Simulation summary

## Cr2Sr3S8 (R-3m)
DFT-r2SCAN results
net magnetic moment μ: 0.15 μ_B/atom

## RuCr2TiC2 (P63/mmc)
DFT-HSE06 results
remark: doubtful: the cells may be in different spin or electronic states, so their differences needn't come from the stated change
density of states N(E) averaged over approximately EF ± 0.4 eV: 0.600 states/eV per atom

## Bi2InZr2Hf4 (Amm2)
SCAN+rVV10 results
average volume per atom: 22.5 Å^3/atom

## ZnTiO3 (Pnma)
rigid-ion Morse (force field) results
bulk modulus K: 168 GPa

## K2Na4I5Cl (C2/m), +1.2% shear strain between [010] and [001]
MS1 results
remark: doubtful: the differences between the cells may be largely numerical noise or rounding
computed Eg: 4.37 eV

## MnRh5Ag2 (I4/mmm)
MACE-MPA-0 (machine-learned potential) results
remark: not the ground state
lowest optical phonon frequency at Γ (imaginary shown as negative): 86.58 cm-1

## In4BAs3Sb2 (R3m), +1% biaxial strain in the (11-20) plane
DFT-r2SCAN results
average volume per atom: 28.1 Å^3/atom

## CdMgC2N4 (R-3m)
DFT-r2SCAN results
elastic stiffness c13: 76.23 GPa
elastic stiffness c33: 334.1 GPa
elastic stiffness c44: 7.17 GPa
Poisson's ratio (Voigt–Reuss–Hill average): 0.387

## ordered Al1.5Ga0.5Se3 (Cm), -1.5% biaxial strain in the (001) plane
PET-OMAD-S (machine-learned potential) results
E_strain: 2.604 meV per atom
direction-averaged in-plane stress σip (positive for tension): -0.978 GPa

## CoHf3O (Cmcm)
PET-OMat-S (machine-learned potential) results
lowest optical phonon frequency at Γ (imaginary shown as negative): 61.89 cm-1

## Co3MoSi4 (R3)
DFT-PBEsol results
average volume per atom: 11.7 Å^3/atom

## Al5N3As2 (C2)
vdW-DF2 results
electron effective mass: 0.33 mₑ

## Ga2Al4P3Sb3 (P-4m2), P-4m2 order with 22% unlike pairs
PBE0-1/3 results
computed min. direct gap: 2.224 eV

## Pt2ZnSi (P21/m)
MACE-MPA-0 (machine-learned potential) results
enthalpy of formation: -0.62 eV per atom

## Cu2NiRh3 (P4mm)
PET-OMat-S (machine-learned potential) results
remark: without LO-TO splitting
highest phonon wavenumber at q = 0 (without LO–TO splitting): 249 cm-1

## CdPbS2 (P3m1), at 0.5 GPa
rSCAN results
computed Eg: 1.39 eV

## TaTi2O6 (P-31m), P-31m order with 67% unlike pairs
DFT-HSE06 results
maximum atom-resolved spin moment: 0.416 μ_B

## OsBaN3 (Pmc21)
PET-OMat-S (machine-learned potential) results
remark: without LO-TO splitting
highest phonon wavenumber at q = 0 (without LO–TO splitting): 1835 cm-1

## LaY2RhPd2Al3 (Amm2)
MACE-MPA-0 (machine-learned potential) results
bulk modulus K: 78 GPa

## GeH3BCl5NSi (P21/m), at 1 GPa
r²SCAN-L results
reciprocal of the direction-averaged inverse hole effective mass: 2.393 mₑ

## MnCsFrF5 (Pmmm)
DFT-HSE06 results
reciprocal of the direction-averaged inverse hole effective mass: 2.640 mₑ
VRH shear modulus G: 11.02 GPa
aggregate Young's modulus Y (VRH): 28.05 GPa
maximum atom-resolved spin moment: 3.465 μ_B
Poisson's ratio (Voigt–Reuss–Hill average): 0.273
vL (polycrystal): 2.779 km s⁻¹

## CaCoNiGe2 (P42/mmc)
WC results
net magnetic moment μ: 0.14 μ_B/atom

## HfSn2PtS8 (P3m1), +2.4% biaxial strain in the (0001) plane
B1WC results
computed Eg: 1.53 eV

## La6SiPb2 (Amm2)
DFT-HSE06 results
average volume per atom: 32.5 Å^3/atom

## CuNi2Co7 (P3m1)
EAM (force field) results
remark: without LO-TO splitting
highest phonon wavenumber at q = 0 (without LO–TO splitting): 315 cm-1

## Mo13Al3 (Amm2)
MACE-MPA-0 (machine-learned potential) results
lowest optical phonon frequency at Γ (imaginary shown as negative): 117.1 cm-1

## C4H8I4Sn (P-421c)
r²SCAN+D3(BJ) results
remark: without LO-TO splitting
highest phonon wavenumber at q = 0 (without LO–TO splitting): 3169 cm-1

## Fe4STe3 (P4mm), +4.5% biaxial strain in the (001) plane, other dimensions held
DFT (LDA) results
density of states N(E) averaged over approximately EF ± 0.2 eV: 0.836 states/eV per atom
spin polarisation near the Fermi level: 14.71 %
maximum atom-resolved spin moment: 2.164 μ_B

## Hg2GeSe4 (I-42m)
MS0 results
energy at which optical absorption first reaches 10 per micrometre: 1.949 eV
spectral reflectance at 589 nm: 32.10 %
refractive index at 589 nm: 3.495
k at 589 nm: 0.619
refractive index at 193 nm: 1.974
k at 193 nm: 1.537

## Al8W (I4/mmm)
DFT-r2SCAN results
computed Eg: 0.00 eV

## Au2InSb (P21/m)
PET-OMat-S (machine-learned potential) results
VRH shear modulus G: 18.21 GPa
aggregate Young's modulus Y (VRH): 50.35 GPa
Poisson's ratio (Voigt–Reuss–Hill average): 0.383
vL (polycrystal): 2.879 km s⁻¹
isotropic aggregate VS: 1.255 km s⁻¹
θD^el: 149.2 K

## ZrLa2CaO6 (R3)
DFT-PBEsol results
electron effective mass: 0.98 mₑ